Computed values

| crystal | symmetry | system | functional | remark | result |
|---|---|---|---|---|---|
| MgZn3Se2Te2 | P3m1 | - | vdW-DF-cx | - | Debye temperature (elastic) 203.8 K |
| trigonal HfTiSn₂C₄ | P3m1 | - | HSE06 | - | bulk modulus B 153 GPa |
| PbCd2Te3 | Cc | - | PBEsol | - | electron band mass 0.41 m₀ |
| tetragonal CsCu₄S₃ | P4/mmm | - | HISS | doubtful: the average over energy may be far from the value at the Fermi level itself, and can even change the other way | D(E) averaged from about 0.2 eV below to about 0.2 eV above EF 0.344 states/eV per atom |
| Nb2Ag | I4/mmm | - | AM05 | without LO-TO splitting | highest Γ-point phonon frequency 220 cm⁻¹ |
| MnP-type tungsten phosphide | Pnma | +1.5% (001) biaxial strain | r2SCAN | - | D(E) averaged from about 0.2 eV below to about 0.2 eV above EF 0.387 states/eV per atom; energy difference ΔE with respect to the unstrained lattice 6.276 meV per atom; average in-plane stress (tensile positive) 4.542 GPa |
| tetragonal VNO | I4₁md | - | rev-vdW-DF2 | - | directionally averaged hole effective mass (harmonic mean) 0.358 m₀ |
| trigonal RbPbSbCl₆ | P312 | - | PBEsol | - | theoretical electronic band gap 2.94 eV |